| Compound | System | Functional | Remark | Result |
|---|---|---|---|---|
| F occupying the oxygen site in amorphous 1:1:2 In-Ga-Zn oxide | at an O site originally bonded to In at 2.04 Å, Zn at 2.07 Å, Zn at 2.10 Å, In at 2.17 Å, Fermi level at the conduction band minimum, against ½F2 and ½O2 | HSE06 (relaxed in HSE06) | a learned potential made the glass; not checked against measurements; one site in one model | formation energy of the defect in the +1 charge state -0.79 eV; formation energy of the defect in the -1 charge state -0.58 eV |
| Cl-for-O substitution in amorphous In-Zn oxide with 2 In to every 1 Zn | site-averaged, Fermi level at the conduction band minimum (n-type limit), ½Cl2 and ½O2 references | DD-PBE0 | a learned potential made the glass; not checked against measurements; the sites that gave a value needn't be typical; some sites trap no further electrons; some of its traps are shallow in r2SCAN, and may ionise in a larger cell | formation energy of the defect in the -1 charge state 2.73 eV |
| CH3CH(CH)NCH adsorbed on Al/Co-terminated CoAl(110) | - | RPBE//rev-vdW-DF2 | the same calculation in rev-vdW-DF2 missed its lab check | energy of formation from CH4(g), NH3(g) and H2(g) 5.56 eV |
| CH2CH adsorbed on Si-terminated hexagonal MoSi2(10-11) | - | RPBE//rev-vdW-DF2 | the same calculation in rev-vdW-DF2 missed its lab check | formation energy w.r.t. CH4(g) + H2(g) 2.28 eV |
| N-for-O substitution in amorphous Ga-Zn oxide with 1 Ga to every 5 Zn | O site originally coordinated by two Zn (1.88, 1.90 Å) and one Ga (1.98 Å), Fermi level at the CBM, referenced to ½N2 and ½O2 | DFT (r2SCAN) | a learned potential made the glass; not checked against measurements, and a related check on crystals missed; a single hole may be bound too weakly; one site in one model | formation energy of the defect in the 0 charge state 4.50 eV |
| Sc(CH3C(CH2)CH3)I2/Al3Sc(111) (Al/Sc-terminated) | - | rev-vdW-DF2 | this method missed its lab check | formation energy relative to Sc(s), CH4(g), HI(g) and H2(g) -2.81 eV |
| oxygen vacancy (V_O) close to the interface between amorphous Al2O3 and amorphous InGaZnO4 | site with 2 Al and 1 In neighbors in amorphous Al2O3, 2.0 Å away from interface 1, electron chemical potential at the a-InGaZnO4 VBM, with respect to O2 molecules | HISS | one site in one model; a lower structure may be missing; not checked against measurements | formation energy, charge state +2 -1.97 eV |
| Mo/N-terminated β-Mo2N(001) with adsorbed Mo(NH3)Br2 | - | rev-vdW-DF2 | this method missed its lab check; some starts fell apart, so it may be short-lived | formation energy relative to Mo(s), HBr(g), NH3(g) and H2(g) -4.10 eV |